Calculated properties

GGA-PBEsol predicts that Li2ZnIn2Se4S (Cm) has a mean electronic relative permittivity of 6.343 and a long-wavelength refractive index (mean over directions) of 2.518.